DFT results

Within one-shot HSE06 on r2SCAN+rVV10 orbitals and geometries, the 7-cation-layer free-standing (100) slab of NaCl-type MgO (Fm-3m) (3×3 cell, bare, doped with 1 Ba for Mg per 79 Å² cell, dopants in the outermost cation layer) (remark: the same calculation in r2SCAN+rVV10 missed its lab check) is found to have a segregation energy from the film's middle (negative if favorable) of -5.518 eV per Ba.

a slab model of the tetragonal Hf0.5Zr0.5O2 (101) surface (P42/nmc, free-standing, 6 cation layers) (indexed on a 3.6 × 3.6 × 5.2 Å cell, Hf and Zr in alternate planes, bare, doped with 1 Ba for Hf and 1 O vacancy per 45 Å² cell, dopants in the outermost cation layer) was studied in r2SCAN on r2SCAN+rVV10 geometries (remark: the same calculation in r2SCAN+rVV10 missed its lab check; the doped film is only metastable; includes the doped film's leaving its phase with the dopants in the middle), where its segregation energy from the film's middle (negative if favorable) equals -1.966 eV per Ba.